Simulation summary

PBEsol gives a neutral vacant Se site in a sheet of HfSSe (36-atom cell, μi = μi(pure element)) a defect formation energy of 2.91 eV.

revPBE+D3(BJ) gives a neutral Sn vacancy in SnSi4C5 (P3m1) (40-atom cell, from the pure elements) (remark: doubtful: it includes the strain energy of another functional's geometry) a defect formation energy of 4.12 eV.

RPBE gives a neutral vacant Zn site in ordered Cd0.75Zn0.25Te (P3m1) (32-atom cell, μi = μi(pure element)) (remark: doubtful: it includes the strain energy of another functional's geometry) a defect formation energy of 2.20 eV.

MACE-MPA-0 (machine-learned potential) predicts that a neutral vacant Ge site (site 1 of 5) in Ge5Sn (P2/m) (Ge-rich limit, 24-atom supercell) has a defect formation energy of 1.19 eV.

SevenNet-l3i5 (machine-learned potential) predicts that neutral interstitial C in PdK2C2 (P-3m1) (30-atom cell, μi = μi(pure element)) has a defect formation energy of 2.93 eV.

rev-vdW-DF2 gives a neutral Sb vacancy (site 2 of 2) in GeSb2Te4 (R3m) (28-atom cell, from the pure elements) a defect formation energy of 0.95 eV.

PET-OMat-S (machine-learned potential) gives a neutral vacant Mo site (3-fold site) in MoHfN2 (P3) (36-atom cell, μi = μi(pure element)) a defect formation energy of 2.02 eV.

MACE-MPA-0 (machine-learned potential) predicts that a neutral vacant Sb site in Co2Sb (P4/nmm) (Co-rich limit, 24-atom supercell) has a defect formation energy of 2.36 eV.

r²SCAN+rVV10 gives a neutral vacant Ru site in Heusler SnFeRu2 (32-atom cell, μi = μi(pure element)) (remark: doubtful: it includes the strain energy of another functional's geometry) a defect formation energy of 0.86 eV.

PET-MAD-S 1.6 (machine-learned potential) predicts that a neutral vacant Zr site (site 1 of 2) in MoZr4C5 (R-3m) (30-atom cell, μi = μi(pure element)) has a defect formation energy of 7.42 eV.

PET-OMat-S (machine-learned potential) predicts that a neutral Cd-on-Zn antisite defect (site 2 of 2) in ordered Zn0.75Cd0.25As2 (C222) (24-atom cell, μi = μi(pure element)) has a defect formation energy of 0.12 eV.

PBEsol predicts that a neutral vacant N site (next to 1 Al and 3 Ga) in AlInGa6N8 (P-42m) (32-atom cell, μi = μi(pure element)) has a defect formation energy of 4.10 eV.

rev-vdW-DF2 gives a neutral Ti vacancy in HfTiSi4 (Amm2) (30-atom cell, from the pure elements) (remark: doubtful: it includes the strain energy of another functional's geometry) a defect formation energy of 2.61 eV.

SevenNet-l3i5 (machine-learned potential) gives a neutral vacant Ir site in IrTiO4 (P-421m) (24-atom cell, μi = μi(pure element)) a defect formation energy of 2.95 eV.

SevenNet-0 (machine-learned potential) gives a neutral Nb-on-Ti antisite defect in NbTiH4 (R-3m) (24-atom cell, μi = μi(pure element)) a defect formation energy of 0.85 eV.

PBEsol gives a neutral Mg-on-Ni antisite defect (3-fold site) in Ni20Mg3B6 (Fm-3m) (29-atom cell, μi = μi(pure element)) a defect formation energy of 0.97 eV.